First-principles data

formula  symmetry  system  method  remark  result
H/Ge(100)-(2×1) with H-Ge-Ge-H dimers  -  etch step (*Ge)2(*GeH)GeH + Br(g) → (*Ge)2(*GeH)Ge• + HBr(g) (Br• taking H), 1.28 nm² cell  HSE06-D3(BJ)//r2SCAN+rVV10  its k-points omit Γ, so the gap may be too wide; the path is probably at a poor site  calculated gap between the highest occupied and lowest unoccupied levels of the thin slab, surface states included, after the step and loss of any gaseous product 1.09 eV; E_HOMO − E_vac of the slab (after the step, any gaseous product desorbed) -5.12 eV; vacuum-aligned lowest unoccupied level of the product slab, free of gaseous products -4.02 eV
amorphous In-Ga oxide (In:Ga = 1:1)  -  O atom (bonded to 3 Ga; 2.92 Å from the defect) at an O vacancy holding one H (charge +1; as H on metal; the missing O was bonded to 3 Ga; nearest metals Ga at 1.7 Å, Ga at 2.0 Å, Ga at 2.3 Å, Ga at 3.3 Å and In at 3.5 Å)  r2SCAN meta-GGA  not checked against measurements; a learned potential made the glass; without the cell's charged background, about 0.2 eV higher per unit of positive charge; with the core hole its sign may differ  O 1s BE shift (initial state only) vs. mean O BE of the defect-free film 0.53 eV; O 1s binding energy shift in the initial-state approximation, relative to the same atom without the defect 0.04 eV
transition state for the gas-phase protolysis reaction SiHCl₂F + HF → SiCl₂F₂ + H₂  -  singlet path  ωB97X-D3(BJ)  -  length of the Si-H bond being cleaved 1.66 Å; Mayer bond order (MBO) of the Si–H bond being broken 0.54; length of the H-F bond being cleaved 1.18 Å; Mayer bond order (MBO) of the H–F bond being broken 0.38; length of the forming Si–F bond 1.89 Å; MBO of the forming Si–F bond 0.61
the aqueous cleavage of the Si-H bond of SiH3-H by NH2O⁻  -  3 further explicit waters, etchant at 1 mol/L, associative path  DLPNO-CCSD(T)/CBS//B3LYP-D4 plus ωB97M-V/SMD solvation  this method missed its lab check  ΔG‡ at 25 °C (maximum rise in G from the reactants or any prior minimum) 76.7 kJ mol⁻¹; log10 of the Eyring rate constant per bond (s⁻¹) at 25 °C and 1 M etchant -0.6
HfSiO4  I41/amd  Al on Si's site next to Y on Hf's site, charge -1, spin 1/2, about Cs symmetry, nucleus: Al with 4 O at 1.70 to 1.79 Å, part of the defect, 1.79 Å from the atom with the most spin  HSE06 hybrid DFT  the isotropic part lacks core polarization  ²⁷Al principal hyperfine constant Aii (smallest in magnitude) -20.1 MHz; ²⁷Al principal hyperfine constant Aii (middle in magnitude) -24.2 MHz; largest-magnitude principal value of the ²⁷Al hyperfine tensor -25.0 MHz
amorphous InGaZnO_x (In/Ga/Zn molar ratio 4/1/1)  -  Ga atom (bonded to 5 O; 3.28 Å from the defect) at an O vacancy holding two H (charge +2; as one H on metal and a hydroxyl; the missing O was bonded to 3 In and 1 Zn; nearest metals In at 2.1 Å, In at 2.3 Å, Zn at 2.3 Å, In at 2.6 Å and Ga at 3.3 Å)  r2SCAN meta-GGA  such values missed their lab check; a learned potential made the glass; the sign means little, as η is near 1  nuclear quadrupole coupling constant C_Q of ⁷¹Ga -16.2 MHz; electric-field-gradient (EFG) asymmetry η 0.94
Zn₂SnO₄ (P₄₁₂₂) doped with 3.1×10^21 cm^-3 Si on Sn sites (25% substitution)  -  periodic array of neutral dopants, at the undoped r2SCAN lattice, no spin-orbit coupling  TASK on r2SCAN geometries  not checked against measurements  number of free carriers each dopant contributes to the host bands 0.00
interstitial H near the interface of Al2O3 on As-terminated GaAs(001)  -  8.8 Å into the GaAs from interface 1, the upper As-terminated (001) face of GaAs against Al2O3, bonded to 1 As + 1 Ga at charge +1, bonded to 1 Ga at charge -1  HSE06 hybrid DFT  one site in one model; this method missed its lab check; includes rebonding  offset ΔQ of the potential energy minima in the configuration coordinate diagram, +1/-1 10.1 amu^½ Å
MFM capacitor at 0 V (ferroelectric: tetragonal P4mm BaTiO₃ (001), both electrodes: Pt (001))  -  17 cation planes thick, ending in TiO2, fcc Pt strained to fit the film, abrupt single-domain model, with Hf in place of all the outermost cations at its top interface, polarized toward the top interface, reached by spontaneous reversal from the opposite polarity  r2SCAN+rVV10  the same calculation in HSE06 missed its lab check  electron barrier height for polarization directed away from the interface 0.39 eV; EC − EF at the interface that the polarisation points towards 0.59 eV; Schottky barrier for holes ΦBp (P away from the contact) 1.84 eV; Φp (P pointing toward the interface) 1.64 eV
wurtzite GaN  P63mc  Sr on Ga's site, charge 0, spin 1/2, about Cs symmetry, nucleus: Ga with 4 N at 1.93 to 1.95 Å, 3.29 Å from the atom with the most spin  DD-PBE0 on HSE06 geometries  the isotropic part lacks core polarization  gallium-69 contact hyperfine constant -7.28 MHz; anisotropic part (A∥ − a_iso)/2 of the ⁶⁹Ga hyperfine interaction 0.55 MHz
single-silanol-terminated (101) surface of α-cristobalite SiO₂ with a hydroxyl density of 4.9 nm⁻²  -  etch step (*CH2)Si(CH3)3 + HF(g) + H2O(g) → *CH3 + H2O(g) + SiF(CH3)3(g) (HF breaking the last Si-C back bond, with H2O as the proton's relay), 1.63 nm² cell  r2SCAN+rVV10  -  outward surface dipole change per cell from before to after the step, with any gas-phase product removed -0.01 e Å
pristine Cu(111)  -  surface Cu atom (bonded to 9 Cu, and to Cl of the adsorbate; level with the adsorbate-free surface's top heavy atom; one of 2 alike) beside intact adsorbed SiCl3, coverage 1.14 per nm²  PBEsol ΔSCF on r2SCAN+rVV10 geometries  its lab check passed, but had no case like this  EB(Cu 2p3/2) (EF = 0, calibrated to one experimental line) 932.60 eV; Cu 2p3/2 CLS relative to the substrate component -0.21 eV
amorphous InGaZnO_x (In/Ga/Zn molar ratio 1/3/6)  -  Zn atom (bonded to 4 O; to 5 O without the defect; 2.58 Å from the defect) at an O vacancy holding one H (charge +1; as H on metal; the missing O was bonded to 1 Ga and 3 Zn; nearest metals Ga at 1.7 Å, Zn at 2.0 Å, Zn at 2.1 Å, Zn at 2.6 Å and Zn at 3.4 Å)  r2SCAN meta-GGA  not checked against measurements; a learned potential made the glass; without the cell's charged background, about 0.2 eV higher per unit of positive charge; with the core hole its sign may differ  Zn 1s BE shift (initial state only) vs. mean Zn BE of the defect-free film 0.14 eV; Zn 1s binding energy shift in the initial-state approximation, relative to the same atom without the defect 0.25 eV
ordered Ga₀.₇₅Al₀.₂₅P  P4̄3m, No. 215  Gd incorporated on the Al sublattice, an ordered alloy  r2SCAN meta-GGA  -  Bader charge of the Gd atom in charge state 0 1.70 e
β-Si₃N₄(0001) surface terminated with 6.0 NH₂ and 6.0 NH per nm²  -  band of the antisymmetric N-H stretch of hydrogen-bonded NH2 bonded to Hf and Si (one mode per cell) at the reacting site before the step N-H* + N-HfCl3* → (N)2HfCl2* + HCl (earlier: HfCl4 binds at N-H and loses Cl as HCl), 1.5 nm² cell  DFT (PBEsol)  not checked against measurements; rough, from few k-points  in-plane IR intensity per cell (x + y) 350 km/mol
interstitial-type O defect near the interface of an orthorhombic Hf₀.₅Zr₀.₅O₂(100) layer on non-crystalline SiO₂  -  1.2 Å into the amorphous SiO2 from interface 1, bonded to 1 O + 1 Si at charge +2, bonded to 1 Hf + 1 Si at charge -2  HSE06 hybrid DFT  one site in one model; this method missed its lab check  isotropic HFCC (17O) of the atom with the largest spin population, charge state -1 -41.7 MHz
reaction MoH2(EtCp)2* → MoH(EtCp)2* + H* on Mo(110) precovered with 9.1 CO per nm²  -  1.75 nm² cell  rev-vdW-DF2  -  dTS(Mo-H), breaking bond 2.70 Å; ν‡ (magnitude of the imaginary frequency, fixed slab) 292 cm⁻¹; net Bader charge of the adsorbate at the transition state -0.52 e; zero-point energy correction to the forward activation energy -0.05 eV
cubic diindium trioxide  -  Cd incorporated on the In sublattice, charge +1, spin 1, on the In site with 6 O at a mean 2.19 Å, about C2 symmetry, nucleus: In with 6 O at 2.15 to 2.27 Å, 2.27 Å from the atom with the most spin, mean of 2 alike  DD-PBE0 on HSE06 geometries  a lower, rearranged state exists  NQCC of ¹¹⁵In 168 MHz; site spin magnetisation (Voronoi-cell integration) -0.005 electrons
AlH(CH₃)₂I adsorbed on η2-CuAl(001) terminated by Al and Cu (axes b < c < a)  -  -  r2SCAN+rVV10//rev-vdW-DF2  the same calculation in rev-vdW-DF2 missed its lab check  ΔE_form (ref. Al(s), CH₄(g), HI(g), H₂(g)) -1.69 eV
monoclinic Hf₀.₅Zr₀.₅O₂, space group P21/c, doped with strontium (3.12% of cation sites) and containing 1.56% compensating oxygen vacancies  -  clamped to the polar phase's (111) plane at +2% biaxial strain, in its own lowest orientation, one quasi-random Zr16Hf15SrO63 cell  r2SCAN+rVV10  not checked against measurements  relative energy (polar Pca2_1 film = 0) -5.3 meV per formula unit
Rh in place of one Si atom in the top plane of the Si-terminated IrSi(011) surface  -  axes b < a < c  RPBE on rescaled rev-vdW-DF2 geometries  the same calculation in rev-vdW-DF2 missed its lab check on pure metals; reference state: a whole plane shifted sideways, so it may depend on the slab's size  energy of segregation from the corresponding site 4.5 Å deep to this site (negative if favorable) -0.84 eV
amorphous GaZnO_x (Ga/Zn = 2/1)  -  Ga atom (bonded to 4 O at 1.80 to 1.88 Å), defect-free, quenched sample 5  r2SCAN with semicore states  such values missed their lab check; a learned potential made the glass  nuclear quadrupole coupling constant C_Q of ⁷¹Ga -17.4 MHz
fourth intermediate in the aqueous cleavage of the Si-N bond of Si(NH2)2(OH)-NHSiH3 (a cluster model of silicon nitride) by acid hydrolysis with H3O⁺  -  6 further explicit waters, etchant at 1 mol/L, associative path; at this point: adduct  B3LYP-D4/C-PCM  -  Si–N distance to the leaving group 1.736 Å
amorphous InGaZnO_x (In/Ga/Zn molar ratio 2/3/1)  -  O atom (bonded to 2 In, 1 Ga and 1 Zn; 3.82 Å from the defect) at interstitial H (charge -1; as a hydroxyl; nearest metals Ga at 2.3 Å, Ga at 2.4 Å, In at 2.7 Å, In at 2.8 Å and In at 3.0 Å)  HSE06 on r2SCAN geometries  such values missed their lab check; a learned potential made the glass; metals trap two of the electrons, and in HSE06 such forms are almost never as stable as charge +1; includes a lasting rearrangement of the glass  ¹⁷O C_Q -3.99 MHz